Computed values

rev-vdW-DF2 gives FeVN2Cl2 in P-6m2 (-1% uniaxial strain along [1-100]) a net magnetization of 0.75 μB per atom.

PBE+U predicts that BaBi2Cr2O7 in C2 has a net magnetization of 0.00 μB per atom.

PBEsol predicts that NdS in Fm-3m (+1.2% uniaxial strain along [001]) has a net magnetization of 1.83 μB per atom.

r2SCAN predicts that tetragonal Cr1 Fe1 Na1 O4 in P4$_{3}$22 has a net magnetization of 0.43 μB per atom.

LDA gives tetragonal Ca1 O4 Sr1 V1 in I4mm (+3% shear strain between [110] and [001]) a net magnetization of 0.11 μB per atom.

PBE predicts that orthorhombic B4 Fe7 Ni1 in Cmm2 has a net magnetization of 1.01 μB per atom.

r2SCAN gives hexagonal Cl3 Fe1 Rb1 in P6$_{3}$/mmc (-1% biaxial strain in the (0001) plane) a net magnetization of 0.80 μB per atom.

PBE+U gives orthorhombic Bi3 Ni2 O7 in Cmc2$_{1}$ a net magnetization of 0.00 μB per atom.

PBE+D3(BJ) gives monoclinic Fe1 S4 Sb1 in Cm (+4.5% shear strain between [010] and [001]) a net magnetization of 0.00 μB per atom.

PBEsol gives Li3Os3PdO8 in R-3m a net magnetization of 0.21 μB per atom.

PBEsol gives LuCrGe2 in Cmcm a net magnetization of 0.43 μB per atom.

PBE predicts that tetragonal Cr1 N3 Ru1 Zr1 in I4mm (on the lattice of HfZrCrN3) has a net magnetization of 0.54 μB per atom.